Simulation summary

| Formula | Space group | Theory | Result |
|---|---|---|---|
| orthorhombic ordered Hf1.5Zr1.5Sn | No. 47 | DFT (r2SCAN) | states at the Fermi level per eV per atom of its element (Hf 5d) 0.75; states at the Fermi level per eV per atom of its element (Zr 4d) 1.05; states at the Fermi level per eV per atom of its element (Sn 5s) 0.016; states at the Fermi level per eV per atom of its element (Sn 5p) 0.29 |
| Mn2Fe3W(PO4)6 | R3 | hybrid DFT (HSE06) | calculated least direct gap 2.02 eV |